Simulation summary

At the LAK on r²SCAN geometries level, an O atom (bonded to 2 Ga and 1 Zn; 3.52 Å from the defect) at an O vacancy (charge +2; the missing O was bonded to 1 In, 1 Ga and 1 Zn; nearest metals In at 2.4 Å, Zn at 2.5 Å, Ga at 3.0 Å, Ga at 3.4 Å and Zn at 3.8 Å) in amorphous InGaZnO4 of low density (4.75 g/cm³) (remark: such values missed their lab check; a learned potential made the glass; includes a lasting rearrangement of the glass) shows a ¹⁷O QCC (C_Q) of 5.58 MHz.